AlN, N-site vacancy adjacent to Ga at the Al position, charge 0, spin 1/2, about C1 symmetry, nucleus: Al with 3 N at 1.87 to 1.90 Å, 3.13 Å from the atom with the most spin
functional: r2SCAN on HSE06 geometries
quadrupole coupling eQVzz/h of ²⁷Al: 11.2 MHz
net spin on the atom (in its Voronoi cell): 0.144 electrons

α-Al₂O₃ (R-3c), Ge at the Al position adjacent to C at the Al position, charge +1, spin 1/2, about C3 symmetry, nucleus: Al with 6 O at 1.84 to 1.97 Å, 2.84 Å from the atom with the most spin, mean of 3 alike
functional: DD-PBE0 on HSE06 geometries
quadrupole coupling eQVzz/h of ²⁷Al: 5.67 MHz
net spin on the atom (in its Voronoi cell): 0.001 electrons

HfSiO₄ (I4₁/amd), Si-on-Hf antisite defect adjacent to Al at the Si position, charge 0, spin 1/2, about C1 symmetry, nucleus: Al with 4 O at 1.73 to 1.87 Å, part of the defect, 1.87 Å from the atom with the most spin
functional: PBEsol on HSE06 geometries
remark: a lower, rearranged state exists; the sign means little, as η is near 1
quadrupole coupling eQVzz/h of ²⁷Al: 7.33 MHz

bixbyite In2O3 (Ia-3), Al on In's site next to Mg on In's site, charge 0, spin 1/2, on the In site with 6 O at a mean 2.18 Å and the In site with 6 O at a mean 2.19 Å, about C1 symmetry, nucleus: Al with 6 O at 1.92 to 2.02 Å, part of the defect, 1.97 Å from the atom with the most spin
functional: r2SCAN on HSE06 geometries
remark: a lower, rearranged state exists
quadrupole coupling eQVzz/h of ²⁷Al: 4.32 MHz
net spin on the atom (in its Voronoi cell): -0.009 electrons

zircon (ZrSiO₄), F at the O position adjacent to Al at the Si position, charge -1, spin 1/2, about Cs symmetry, nucleus: Al with 3 O at 1.70 to 1.71 Å and 1 F at 1.74 Å, part of the defect, 3.86 Å from the atom with the most spin
functional: DD-PBE0 on HSE06 geometries
remark: the sign means little, as η is near 1
quadrupole coupling eQVzz/h of ²⁷Al: 14.8 MHz

anatase (TiO₂), N at the O position adjacent to Al at the Ti position, charge +1, spin 1/2, about Cs symmetry, nucleus: Al with 4 O at 1.77 to 1.89 Å and 1 N at 1.88 Å, part of the defect, 1.88 Å from the atom with the most spin
functional: DD-PBE0 on HSE06 geometries
quadrupole coupling eQVzz/h of ²⁷Al: -7.98 MHz
net spin on the atom (in its Voronoi cell): -0.001 electrons